[PBE0-D3(BJ)/SMD//B3LYP-D4] the aqueous oxidation of the Ge-Si bond of Ge(OH)3-SiH3 (a cluster model of SiGe) by H2O2 with HF, 3 further explicit waters, etchant at 1 mol/L, its parts already together, multistep oxidation (remark: this method missed its lab check): Gibbs energy change ΔG for forming the prereaction complex from the separated reactants at 25 °C = 8.4 kJ mol⁻¹, G(TS1) − ΣG(isolated reactants) at 25 °C (Si–F bond formation and 2 H transfers) = 44.1 kJ mol⁻¹, ΔG(IM1) vs. separated reactants (bond intact, 25 °C) = 11.4 kJ mol⁻¹, free energy of INT2 (bond broken, no replacement group bound) with respect to the isolated reactants at 25 °C = 17.0 kJ mol⁻¹, Gibbs free energy of INT3 relative to the free reactants at 25 °C (bond broken, nothing put in its place) = -12.2 kJ mol⁻¹, Gibbs energy of the fourth transition state relative to the separated reactants (Ge-O forms, O-O breaks and 2 H transfers, 25 °C) = 56.1 kJ/mol
[ωB97M-V/C-PCM//B3LYP-D4] Si(OH)3-GeH3 + H2SO5 reaction in water (Si–Ge bond oxidation, cluster model of SiGe), 3 further explicit waters, etchant at 1 mol/L, its parts already together, multistep oxidation (remark: this method missed its lab check): Gibbs energy change ΔG for forming the prereaction complex from the separated reactants at 25 °C = 12.0 kJ mol⁻¹, G(TS1) − ΣG(isolated reactants) at 25 °C (Si–O bond formation and 2 H transfers) = 54.4 kJ mol⁻¹, Gibbs free energy of the intermediate (adduct) relative to the separated reactants at 25 °C = 54.3 kJ mol⁻¹, TS2 Gibbs energy relative to the reactant asymptote, Ge-O forming, Si-Ge breaking, O-O breaking, 2 H transfers, 25 °C = 97.8 kJ mol⁻¹, ΔG(separated reactants → product complex) at 25 °C = -471.4 kJ mol⁻¹
[PBE0-D3(BJ)/SMD//B3LYP-D4] acidic W–O hydrolysis (cluster: WO2(OH)-OWO2OH, model for: WO3, etchant: aq. H3O⁺), 4 further explicit waters, etchant at 1 mol/L, hydrolysis (remark: this method missed its lab check; includes the metal's uptake of water; the metal may hold too few waters; forms with a further bridge, which can be much lower, were left out): Gibbs energy change ΔG for forming the prereaction complex from the separated reactants at 25 °C = -11.6 kJ mol⁻¹, ΔG(separated reactants → product complex) at 25 °C = 15.0 kJ mol⁻¹
[DLPNO-CCSD(T)/CBS//B3LYP-D4 plus ωB97M-V/SMD solvation] cleavage of the Si–O bond by aqueous F⁻ in the SiF3-OSi(OH)3 cluster model of SiO2, no further explicit waters, etchant at 1 mol/L, associative path (remark: this method missed its lab check; with so few waters the separated reactants lie too high, so the etchant seems too reactive): Gibbs energy change ΔG for forming the prereaction complex from the separated reactants at 25 °C = -50.2 kJ mol⁻¹, ΔG of TS1 for Si-F bond formation at 25 °C with respect to the separate reactants = -45.8 kJ mol⁻¹, Gibbs free energy of the intermediate (adduct) relative to the separated reactants at 25 °C = -114.3 kJ mol⁻¹, ΔG(separated reactants → product complex) at 25 °C = 22.9 kJ mol⁻¹
[ωB97M-V/C-PCM//B3LYP-D4] the aqueous cleavage of the B-O bond of [BF3-OSiH3]⁻ (a cluster model of borosilicate glass) by water (helped by H3PO4), 3 further explicit waters, etchant at 1 mol/L, direct path with no adduct (remark: this method missed its lab check): Gibbs energy change ΔG for forming the prereaction complex from the separated reactants at 25 °C = 8.0 kJ mol⁻¹, TS ΔG relative to infinitely separated reactants, B-O bond formation, B-O bond cleavage and H transfer, 25 °C = 125.9 kJ mol⁻¹, ΔG(separated reactants → product complex) at 25 °C = 21.1 kJ mol⁻¹
[ωB97M-V/SMD//B3LYP-D4] aqueous cleavage of the Si-H bond of Si(OH)-H on an edge of a ten-atom cage cut from silicon and capped with H, as on a (100) face (a cluster model of silicon) by OH⁻ with N(CH3)4⁺, 3 further explicit waters, etchant at 1 mol/L, its parts already together, associative path (remark: this method missed its lab check): Gibbs energy change ΔG for forming the prereaction complex from the separated reactants at 25 °C = -23.4 kJ mol⁻¹, ΔG of TS1 for Si-O bond formation at 25 °C with respect to the separate reactants = 23.0 kJ mol⁻¹, Gibbs free energy of the intermediate (adduct) relative to the separated reactants at 25 °C = -6.0 kJ mol⁻¹, Gibbs free energy ΔG at 25 °C of the second transition state, in which the Si–H bond breaks and hydrogen is transferred, referenced to infinitely separated reactants = 25.0 kJ mol⁻¹, ΔG(separated reactants → product complex) at 25 °C = -99.0 kJ mol⁻¹
[r²SCAN-D4/SMD//B3LYP-D4] cleavage of the Si–O bond by H3PO4 in water for the Si(OH)2F-OSi(OH)3 cluster model of SiO2, no further explicit waters, etchant at 1 mol/L, associative path (remark: this method missed its lab check): Gibbs energy change ΔG for forming the prereaction complex from the separated reactants at 25 °C = -5.9 kJ mol⁻¹, ΔG of TS1 for Si-O bond formation at 25 °C with respect to the separate reactants = 23.8 kJ mol⁻¹, relative free energy ΔG of the adduct IM1 at 25 °C (separated reactants taken as zero) = 16.6 kJ mol⁻¹, Gibbs energy ΔG of transition state 2 (transfer of hydrogen) relative to the infinitely separated reactants at 25 °C = 52.1 kJ mol⁻¹, Gibbs free energy of the second intermediate (adduct) relative to the separated reactants at 25 °C = 50.9 kJ mol⁻¹, ΔG‡ for Si-O bond cleavage via TS3 measured from the separated reactants at 25 °C = 53.4 kJ mol⁻¹
[ωB97M-V/C-PCM//B3LYP-D4] acid hydrolysis of the Ti–N bond by aqueous H3O⁺ in the Ti(OH)3-NHTi(OH)3 cluster model of an oxidized titanium nitride surface, 3 further explicit waters, etchant at 1 mol/L, hydrolysis (remark: this method missed its lab check; includes the metal's uptake of water; the metal may hold too few waters; forms with a further bridge, which can be much lower, were left out): Gibbs energy change ΔG for forming the prereaction complex from the separated reactants at 25 °C = -59.5 kJ mol⁻¹, ΔG(separated reactants → product complex) at 25 °C = -129.3 kJ mol⁻¹
[DLPNO-CCSD(T)/CBS//B3LYP-D4 plus ωB97M-V/SMD solvation] aqueous oxidation of the Si-B bond of SiH2(OH)-BH3⁻ (a cluster model of boron-doped silicon) by H2O2 with HF, 3 further explicit waters, etchant at 1 mol/L, its parts already together, one-step oxidation (remark: this method missed its lab check): Gibbs energy change ΔG for forming the prereaction complex from the separated reactants at 25 °C = 15.9 kJ mol⁻¹, activation Gibbs energy ΔG‡ with respect to separated reactants, Si–O and B–O bonds forming, Si–B and O–O bonds breaking, H transfer, 25 °C = 110.4 kJ mol⁻¹, ΔG(separated reactants → product complex) at 25 °C = -483.6 kJ mol⁻¹
[LC-ωPBE-D3(BJ)/SMD//B3LYP-D4] Si-C scission in SiF3-CH2F by H3O⁺-mediated hydrolysis in water, modelling a low-k film before or after plasma exposure, 3 further explicit waters, etchant at 1 mol/L, associative path (remark: this method missed its lab check; probably too high, as the hydronium must stay beside the bond): Gibbs energy change ΔG for forming the prereaction complex from the separated reactants at 25 °C = 39.3 kJ mol⁻¹, relative free energy ΔG of the adduct IM1 at 25 °C (separated reactants taken as zero) = 44.8 kJ mol⁻¹, ΔG(TS2, 2 H transfers) vs. separated reactants at 25 °C = 51.1 kJ mol⁻¹, Gibbs free energy of the second intermediate (adduct) relative to the separated reactants at 25 °C = 51.1 kJ mol⁻¹, Gibbs energy of the third transition state relative to the separated reactants (Si-O forms, Si-C breaks and H transfer, 25 °C) = 169.4 kJ/mol, ΔG(separated reactants → product complex) at 25 °C = -61.8 kJ mol⁻¹
[r²SCAN-D4/SMD//B3LYP-D4] water-induced Ge–O bond scission in aqueous Ge(OH)-OGeOH (a molecular model of GeO), 3 further explicit waters, in pure water, associative path (remark: this method missed its lab check): Gibbs energy change ΔG for forming the prereaction complex from the separated reactants at 25 °C = 16.5 kJ mol⁻¹, relative free energy ΔG of the adduct IM1 at 25 °C (separated reactants taken as zero) = -18.2 kJ mol⁻¹, ΔG(TS2, 3 H transfers) vs. separated reactants at 25 °C = 0.2 kJ mol⁻¹, Gibbs free energy of the second intermediate (adduct) relative to the separated reactants at 25 °C = -12.2 kJ mol⁻¹, Gibbs energy of the third transition state relative to the separated reactants (Ge-O forms and Ge-O breaks, 25 °C) = 7.5 kJ/mol, ΔG(separated reactants → product complex) at 25 °C = -10.5 kJ mol⁻¹
[ωB97M-V/SMD//B3LYP-D4] the aqueous cleavage of the Hf-O bond of Hf(OH)3-OZr(OH)3 (a cluster model of doped or mixed HfO2) by H3PO4, 3 further explicit waters, etchant at 1 mol/L, a path on which the metal first binds the new group (remark: this method missed its lab check; includes the metal's uptake of water; the metal may hold too few waters; forms with a further bridge, which can be much lower, were left out): Gibbs energy change ΔG for forming the prereaction complex from the separated reactants at 25 °C = -96.7 kJ mol⁻¹, ΔG of TS1 for Hf-O bond formation at 25 °C with respect to the separate reactants = -89.8 kJ mol⁻¹, G(first intermediate) − G(separated reactants) at 25 °C (intermediate with the bond intact and a new non-water group on the metal) = -149.6 kJ mol⁻¹, G(INT2) − G(separated reactants) at 25 °C (bond intact, new non-aqua ligand on the metal) = -108.6 kJ mol⁻¹, ΔG‡ for Hf-O bond cleavage via TS3 measured from the separated reactants at 25 °C = -95.5 kJ mol⁻¹, ΔG(separated reactants → product complex) at 25 °C = -125.6 kJ mol⁻¹
[ωB97M-V/SMD//B3LYP-D4] cleavage of the Ga–P bond by H3PO4 in water for the Ga(OH)2(H2O)-PH2 cluster model of GaP, 4 further explicit waters, etchant at 1 mol/L, a path on which the metal first binds the new group (remark: this method missed its lab check; includes the metal's uptake of water; the metal may hold too few waters): Gibbs energy change ΔG for forming the prereaction complex from the separated reactants at 25 °C = -24.0 kJ mol⁻¹, ΔG of TS1 for Ga-O bond formation at 25 °C with respect to the separate reactants = 0.6 kJ mol⁻¹, G(first intermediate) − G(separated reactants) at 25 °C (intermediate with the bond intact and a new non-water group on the metal) = -35.2 kJ mol⁻¹, Gibbs energy ΔG of transition state 2 (transfer of hydrogen) relative to the infinitely separated reactants at 25 °C = 30.8 kJ mol⁻¹, G(INT2) − G(separated reactants) at 25 °C (bond intact, new non-aqua ligand on the metal) = -6.2 kJ mol⁻¹, ΔG(separated reactants → product complex) at 25 °C = -35.0 kJ mol⁻¹
[ωB97M-V/SMD//B3LYP-D4] Si–O bond cleavage in Si(OH)2F-OSi(OH)3 (a cluster model of SiO2) by HF2⁻ in aqueous solution, 4 further explicit waters, etchant at 1 mol/L, associative path (remark: this method missed its lab check): Gibbs energy change ΔG for forming the prereaction complex from the separated reactants at 25 °C = -2.6 kJ mol⁻¹, Gibbs free energy of the first transition state (Si-F bond formation and H transfer) relative to the separated reactants at 25 °C = 20.1 kJ mol⁻¹, Gibbs free energy of the intermediate (adduct) relative to the separated reactants at 25 °C = -0.2 kJ mol⁻¹, ΔG(separated reactants → product complex) at 25 °C = -16.5 kJ mol⁻¹
[DLPNO-CCSD(T)/CBS//B3LYP-D4 plus ωB97M-V/SMD solvation] oxidation of SiH3-H at its Si-H bond by NH3-containing aqueous H2O2, 3 further explicit waters, etchant at 1 mol/L, its parts already together, multistep oxidation (remark: this method missed its lab check): Gibbs energy change ΔG for forming the prereaction complex from the separated reactants at 25 °C = 26.5 kJ mol⁻¹, ΔG of TS1 for Si-O bond formation at 25 °C with respect to the separate reactants = 63.5 kJ mol⁻¹, Gibbs free energy of the intermediate (adduct) relative to the separated reactants at 25 °C = 58.7 kJ mol⁻¹, G_rel of TS2 (H–O formation + Si–H scission + O–O scission + H transfer, 25 °C, zero at isolated reactants) = 105.8 kJ mol⁻¹, ΔG(separated reactants → product complex) at 25 °C = -403.0 kJ mol⁻¹
[LC-ωPBE-D3(BJ)/SMD//B3LYP-D4] Si-Si bond oxidation in an aqueous medium with HO2⁻ as the oxidant (silicon represented by a SiF3-SiH2OH cluster), 3 further explicit waters, etchant at 1 mol/L, multistep oxidation (remark: this method missed its lab check): Gibbs energy change ΔG for forming the prereaction complex from the separated reactants at 25 °C = -18.9 kJ mol⁻¹, G(TS1) − ΣG(isolated reactants) at 25 °C (Si–O bond formation and 3 H transfers) = -9.5 kJ mol⁻¹, Gibbs free energy of the intermediate (adduct) relative to the separated reactants at 25 °C = -55.8 kJ mol⁻¹, G_rel of TS2 (Si–O formation, Si–Si and O–O scission, 3 × H transfer, 25 °C, zero at isolated reactants) = -4.2 kJ mol⁻¹, ΔG(separated reactants → product complex) at 25 °C = -637.7 kJ mol⁻¹
[LC-ωPBE-D3(BJ)/SMD//B3LYP-D4] the aqueous cleavage of the Ge-Si bond of Ge(OH)2-Si on an edge of a ten-atom cage cut from silicon and capped with H, as on a (100) face, with Si elsewhere (a cluster model of SiGe) by water, 3 further explicit waters, in pure water, direct path with no adduct (remark: this method missed its lab check): Gibbs energy change ΔG for forming the prereaction complex from the separated reactants at 25 °C = 4.7 kJ mol⁻¹, ΔG(separated reactants → intermediate) at 25 °C, with the bond cleaved and a new substituent on the central atom = 143.6 kJ mol⁻¹, Gibbs energy ΔG of transition state 2 (transfer of hydrogen) relative to the infinitely separated reactants at 25 °C = 138.2 kJ mol⁻¹, ΔG(separated reactants → product complex) at 25 °C = 21.7 kJ mol⁻¹
[ωB97M-V/C-PCM//B3LYP-D4] attack of the HO2⁻ anion on the Si-N bond of the silicon nitride model cluster Si(NHSiH3)(NH2)2-NHSiH3 in aqueous solution, cleaving it with the O-O bond of the anion preserved, 3 further explicit waters, etchant at 1 mol/L, associative path (remark: this method missed its lab check): Gibbs energy change ΔG for forming the prereaction complex from the separated reactants at 25 °C = 29.1 kJ mol⁻¹, Gibbs free energy of the intermediate (adduct) relative to the separated reactants at 25 °C = 37.5 kJ mol⁻¹, ΔG(TS2, Si–N cleavage + H transfer) vs. separated reactants at 25 °C = 56.2 kJ mol⁻¹, ΔG(separated reactants → product complex) at 25 °C = -15.8 kJ mol⁻¹
[ωB97M-V/C-PCM//B3LYP-D4] Si(OH)3–CH3 + HF2⁻(aq) (Si–C cleavage, low-k SiCOH cluster model), 2 further explicit waters, etchant at 1 mol/L, associative path (remark: this method missed its lab check): Gibbs energy change ΔG for forming the prereaction complex from the separated reactants at 25 °C = 4.0 kJ mol⁻¹, ΔG of TS1 for Si-F bond formation at 25 °C with respect to the separate reactants = 56.0 kJ mol⁻¹, Gibbs free energy of the intermediate (adduct) relative to the separated reactants at 25 °C = 40.4 kJ mol⁻¹, Gibbs free energy change ΔG on going from the separated reactants to the second TS (Si–C scission and hydrogen transfer) at 25 °C = 154.9 kJ mol⁻¹, ΔG(separated reactants → product complex) at 25 °C = -89.6 kJ mol⁻¹
[r²SCAN-D4/SMD//B3LYP-D4] the aqueous cleavage of the Cd-Se bond of Cd(OH)(H2O)2-SeH (a cluster model of CdSe) by acid hydrolysis with H3O⁺, 3 further explicit waters, etchant at 1 mol/L, hydrolysis (remark: this method missed its lab check; includes the metal's uptake of water; the metal may hold too few waters): Gibbs energy change ΔG for forming the prereaction complex from the separated reactants at 25 °C = -52.4 kJ mol⁻¹, ΔG(separated reactants → product complex) at 25 °C = -10.7 kJ mol⁻¹
[ωB97M-V/SMD//B3LYP-D4] aqueous-phase Si–O bond cleavage of Si(NH2)(OH)2–OSiH3 (silicon oxynitride cluster) by HF2⁻ in the presence of NH4⁺, 3 further explicit waters, etchant at 1 mol/L, its parts already together, associative path (remark: this method missed its lab check): Gibbs energy change ΔG for forming the prereaction complex from the separated reactants at 25 °C = 9.6 kJ mol⁻¹, ΔG of TS1 for Si-F bond formation at 25 °C with respect to the separate reactants = 19.6 kJ mol⁻¹, relative free energy ΔG of the adduct IM1 at 25 °C (separated reactants taken as zero) = -32.0 kJ mol⁻¹, Gibbs free energy of TS2 (Si–F bond formation) relative to the separated reactants at 25 °C = 14.1 kJ mol⁻¹, Gibbs free energy of the second intermediate (adduct) relative to the separated reactants at 25 °C = -30.0 kJ mol⁻¹, ΔG‡ for Si-O bond cleavage via TS3 measured from the separated reactants at 25 °C = 25.5 kJ mol⁻¹
[DLPNO-CCSD(T)/CBS//B3LYP-D4 plus ωB97M-V/SMD solvation] hydrolysis of the Si–Br bond in Si(SiH3)3–Br (a cluster model of halogen-etched silicon) in aqueous solution, 1 further explicit water, in pure water, associative path (remark: this method missed its lab check): Gibbs energy change ΔG for forming the prereaction complex from the separated reactants at 25 °C = 28.7 kJ mol⁻¹, ΔG of TS1 for Si-O bond formation at 25 °C with respect to the separate reactants = 32.2 kJ mol⁻¹, Gibbs free energy of the intermediate (adduct) relative to the separated reactants at 25 °C = 33.7 kJ mol⁻¹, ΔG(separated reactants → product complex) at 25 °C = 37.9 kJ mol⁻¹
[ωB97M-V/SMD//B3LYP-D4] aqueous-phase oxidation of the Si-Si bond of SiF3-Si(GeH3)3 (SiGe cluster model) by PAA, 3 further explicit waters, etchant at 1 mol/L, multistep oxidation (remark: this method missed its lab check): Gibbs energy change ΔG for forming the prereaction complex from the separated reactants at 25 °C = 26.6 kJ mol⁻¹, Gibbs free energy of the first transition state (Si-O bond formation and H transfer) relative to the separated reactants at 25 °C = 38.4 kJ mol⁻¹, Gibbs free energy of the intermediate (adduct) relative to the separated reactants at 25 °C = 30.2 kJ mol⁻¹, Gibbs free energy change from the separate reactants to transition state 2 (Si–O bond formation, Si–Si and O–O bond rupture, H transfer) at 25 °C = 48.1 kJ mol⁻¹, ΔG(separated reactants → product complex) at 25 °C = -491.3 kJ mol⁻¹
[ωB97M-V/C-PCM//B3LYP-D4] In–O bond cleavage in In(OH)2(H2O)-OIn(OH)2(H2O) (a cluster model of In2O3) by HF2⁻ in aqueous solution, 3 further explicit waters, etchant at 1 mol/L, a path on which the metal first binds the new group (remark: this method missed its lab check; includes the metal's uptake of water; the metal may hold too few waters; forms with a further bridge, which can be much lower, were left out): Gibbs energy change ΔG for forming the prereaction complex from the separated reactants at 25 °C = -87.5 kJ mol⁻¹, G_rel of the first TS (In-F forming, In-O breaking) at 25 °C, referenced to the free reactants = -60.9 kJ mol⁻¹, G(first intermediate) − G(separated reactants) at 25 °C (intermediate with the bond intact and a new non-water group on the metal) = -107.8 kJ mol⁻¹